{"formula": "bulk diffusion of Sc in Al", "xc": "r2SCAN", "remark": "this method missed its lab check", "activation energy including any defect formation [eV]": 1.64}
{"formula": "layered hexagonal (held flat) Al0.75Sc0.25N with As on 4.17% of the anion sites", "case": "stress-free, one quasi-random Al36Sc12N46As2 cell", "xc": "r2SCAN+rVV10", "mean Bader charge of Al [e]": 2.50, "mean Bader charge of Sc [e]": 1.86, "mean Bader charge of N [e]": -2.36, "mean Bader charge of As [e]": -2.08}
{"formula": "wurtzite GaN", "sg": "P63mc", "case": "Mn_Ga–V_N center, charge +2, spin 3/2, about Cs symmetry, nucleus: Ga with 4 N at 1.93 to 1.98 Å, 3.08 Å from the atom with the most spin, mean of 2 alike", "xc": "HSE06", "remark": "may be spin-contaminated; the isotropic part lacks core polarization", "principal ⁶⁹Ga hyperfine value (smallest in size) [MHz]": 12.9, "principal ⁶⁹Ga hyperfine value (middle in size) [MHz]": 13.7, "principal ⁶⁹Ga hyperfine value (largest in size) [MHz]": 17.3}
{"formula": "thermal ALD cycle WO2Cl2/purge/CH3CH2I/purge/H2/purge for W growth on W(110)", "case": "doses: 10 Pa for 2 s then 100 Pa for 10 s then 100 Pa for 10 s, with 5 s purges", "xc": "a mean-field microkinetic model on rev-vdW-DF2 (worse than guessing on published processes)", "remark": "this model missed its lab check; saturation is unsure, as dense layers rebuild the surface; no growth of W; that may be false, as this functional puts deposition too far uphill", "net W growth per cycle (100 °C) [atoms/nm²]": 0.00, "net W growth per cycle (300 °C) [atoms/nm²]": 0.00, "net W growth per cycle (400 °C) [atoms/nm²]": 0.00}
{"formula": "NbBr5(ads) → NbBr4(ads) + Br(ads) on Si-terminated NbSi2(10-12), CH3-precovered at 6.5 nm⁻²", "case": "1.53 nm² surface supercell", "xc": "RPBE//rev-vdW-DF2", "remark": "the surface itself rearranges; includes a transfer of charge that depends on the cell, and is probably overstated; it may split as it lands; the barrier may be far too high, as the path may not begin at the reactant's lowest pose; the layer rearranges into a higher form than its reference, and a lower one may exist; may include a further rebuilding of the surface; only an estimate, as no saddle converged", "activation barrier from the adsorbed reactant [eV]": 3.10}
{"formula": "Co", "sg": "Fm-3m", "case": "adsorbed N* on the (111) facet, N* on the hcp site in the middle of the terrace (CN = 3 to terrace Co), one adsorbate per 7.3 Å step length, non-reconstructed (332) vicinal slab, 11.3 Å terraces, close-packed B-step with a triangular microfacet", "xc": "PBEsol", "magnetic moment of N [μB]": 0.1}
{"formula": "ZrCl4 adsorbed on hydroxylated α-Al2O3(0001), with 5.1 terminal OH and 5.1 bridging OH per nm²", "case": "adsorbed without dissociation, 0.73/nm²", "xc": "HSE06-D3//r2SCAN+rVV10", "remark": "not checked against measurements; a bond of the surface opens", "adsorption energy (negative if bound) [eV]": -2.15}
{"formula": "vacant O site in amorphous Ga–Sn oxide (Ga:Sn = 1:1)", "case": "site-averaged, E_F at the CBM, relative to ½O2", "xc": "HSE06", "remark": "a learned potential made the glass; not checked against measurements", "formation energy (charge +2) [eV]": 3.05}
{"formula": "clean rutile SnO2(110)", "case": "ordered monolayer of the carboxylic acid C7HF5O2 (R-COOH → RCOO* + H*, R = pentafluorophenyl, H* on a surface anion), packing density 3.11 molecules/nm², 2 per supercell", "xc": "rev-vdW-DF2", "remark": "this kind of calculation missed its lab check; sensitive to the slab's thickness; such tilts were far too large", "mean tilt of the tails from the surface normal [degrees]": 21.5}
{"formula": "WS2", "sg": "P63/mmc", "case": "2H polytype, in tension along [10-10], other stresses relaxed", "xc": "HSE06 on r2SCAN+rVV10 geometries", "remark": "on a coarse k-mesh that may miss the band edges", "band gap (at r2SCAN+rVV10's highest stress) [eV]": 0.97}
{"formula": "Si(001)-(2×1):H surface", "case": "band of the rock of BH2 bonded to Ge and Si (mixed with the bend of SiH bonded to three Si; one mode per cell) at the reacting site after the step BH3(g) + H* → BH2* + H2(g) (at a surface Ge atom next to Si), 2.4 nm² supercell", "xc": "rev-vdW-DF2", "remark": "not checked against measurements; the product may have lower forms", "infrared intensity (per cell, field normal to the surface) [km/mol]": 0.2}
{"formula": "amorphous Ga-Zn oxide (Ga:Zn = 1:5)", "case": "O atom (neighbours Ga at 1.83 Å (which has 3 O), Zn at 1.99 Å (4 O), Zn at 2.20 Å (5 O), Zn at 2.21 Å (5 O); 2.95 Å from the defect) at an O vacancy with one H 3.4 Å away (charge 0; as H on metal; the missing O was bonded to 1 Ga and 3 Zn; the metals nearest to the vacant site are Ga at 1.6 Å, Zn at 1.9 Å, Zn at 2.4 Å, Zn at 2.5 Å and Zn at 3.3 Å)", "xc": "LAK on r2SCAN geometries", "remark": "a learned potential made the glass; the structure isn't a minimum in HSE06; this form is never the stable one in HSE06", "net s spin on the atom (in its PAW sphere) [electrons]": 0.005, "net p spin on the atom (in its PAW sphere) [electrons]": 0.068}
{"formula": "CH4 adsorbed on hydroxylated monoclinic ZrO2(001), with 7.5 bridging OH per nm²", "case": "coverage 0.93 per nm², intact", "xc": "ωB97M-V//r2SCAN+rVV10", "remark": "not checked against measurements", "adsorption energy (negative if bound) [eV]": -0.24}
{"formula": "rutile GeO2", "case": "As_Ge–N_O center, most favourable atomic arrangement for each defect charge", "xc": "HSE06", "remark": "not checked against measurements", "transition level above valence band (+1/0) [eV]": 1.54, "pressure coefficient of the transition level's height above the valence band (+1/0) [meV/GPa]": -3, "pressure coefficient of the transition level's depth below the conduction band (+1/0) [meV/GPa]": 56}
{"formula": "gas-phase reaction BF(CH3)2 + HF → BF2CH3 + CH4", "xc": "r2SCAN-D4//ωB97X-D3(BJ)", "reaction enthalpy at 298 K [kJ/mol]": -156.2}
{"formula": "monoclinic HfO2", "case": "Ba_Hf–N_O center, defect charge +3, O site with CN = 3, host d(O–Hf) = 2.04–2.14 Å", "xc": "r2SCAN", "Bader charge of O (one atom 1.7 Å from the defect's centre) [e]": -0.74, "Bader charge of O (one atom 1.8 Å from the defect's centre) [e]": -0.73, "Bader charge of Hf (one atom 2.7 Å from the defect's centre) [e]": 2.56, "Bader charge of O (mean over 2 atoms 2.9 Å from the defect's centre) [e]": -1.32, "Bader charge of O (one atom 3.0 Å from the defect's centre) [e]": -1.28, "Bader charge of O (mean over 2 atoms 3.2 Å from the defect's centre) [e]": -1.35}
{"formula": "TiB2", "sg": "P6/mmm", "case": "AlB2-type crystal, [10-10] tensile test, cell otherwise free to relax", "xc": "r2SCAN", "lowest phonon frequency (over a small supercell's wavevectors without the translations, negative if imaginary, at 12.5% tensile strain) [THz]": 6.29}
{"formula": "outward diffusion of oxygen at the Si/Ti-terminated C54-TiSi2(131) surface", "case": "axes a < b < c, 1.4 O atoms/nm², from its most stable site 2.15 to 4.3 Å deep to that up to 2.15 Å deep", "xc": "BEEF-vdW on rescaled rev-vdW-DF2 geometries", "remark": "not checked against measurements; a lower route may have been missed; not the effective barrier, as the route passes a lower minimum that would trap the atom", "energy of the saddle point relative to the starting site (without zero-point energy) [eV]": 0.37}
{"formula": "bare Pt(111)", "case": "reaction NMe2* → NMe* + CH3* (ligand's decomposition on a metal; following HNMe2 → NMe2* + H), 1.07 nm² cell", "xc": "r2SCAN+rVV10", "remark": "not checked against measurements; its electronic state is in doubt; the initial surface has a lower form", "reaction energy [eV]": -0.41, "reaction energy (to the product, at the best site found) [eV]": -0.81}
{"formula": "adsorbed layer of CH3C on Al-terminated NiAl(100)", "case": "1.0 nm² surface supercell", "xc": "optB88-vdW//rev-vdW-DF2", "remark": "not checked against measurements", "mean formation energy per adsorbate (1.0 per nm², against CH4(g) and H2(g)) [eV]": 1.30, "mean formation energy per adsorbate (2.0 per nm², against CH4(g) and H2(g)) [eV]": 1.33, "mean formation energy per adsorbate (3.0 per nm², against CH4(g) and H2(g)) [eV]": 1.48, "mean formation energy per adsorbate (4.0 per nm², against CH4(g) and H2(g)) [eV]": 1.67, "mean formation energy per adsorbate (5.0 per nm², against CH4(g) and H2(g)) [eV]": 1.75, "mean formation energy per adsorbate (6.0 per nm², against CH4(g) and H2(g)) [eV]": 1.83}
{"formula": "perovskite BaTiO3 with 2 Ba replaced by Sr and 2 Ti by Zr in a supercell of 8 formula units", "case": "one SQS supercell relaxed to zero stress, Cm symmetry", "xc": "r2SCAN+rVV10", "remark": "not checked against measurements", "mean bond length of Zr [Å]": 2.074, "shortest bond of Zr [Å]": 2.030, "effective coordination number of Zr": 6, "largest displacement of Zr from its ideal site [Å]": 0.06, "largest displacement of O from its ideal site [Å]": 0.10}
{"formula": "MoN", "sg": "Pnma", "case": "vacancy-assisted Ge migration, Mo-site substitution plus Mo vacancy, b < c < a cell convention", "xc": "RPBE on r2SCAN geometries", "remark": "the same calculation in r2SCAN missed its lab check; the perfect host can distort, which makes this less sure; a structure wasn't relaxed in its final electronic state", "activation energy of diffusion at a fixed vacancy concentration [eV]": 1.81}
{"formula": "BN", "sg": "F-43m", "case": "C on B's site next to S on N's site, charge +1, spin 1/2, about C3v symmetry, nucleus: S with 3 B at 1.77 Å and 1 C at 1.99 Å, part of the defect, 1.99 Å from the atom with the most spin", "xc": "PBEsol on HSE06 geometries", "remark": "the isotropic part lacks core polarization", "isotropic ³³S hyperfine coupling a [MHz]": 147, "axial ³³S hyperfine coupling b (A∥ = a + 2b) [MHz]": 14.6}
{"formula": "gaseous Fe(C17H29)(C7H19Si2) (C17H29 has SMILES CC(C)(C)c1cc(C(C)(C)C)[c-](C(C)(C)C)c1, C7H19Si2 has SMILES C[Si](C)(C)[CH-][Si](C)(C)C)", "case": "derived from the crystal (space group P21/c, 4 formula units per primitive cell)", "xc": "rev-vdW-DF2", "dipole moment [D]": 1.86, "mean Fe-C bond length [Å]": 2.191}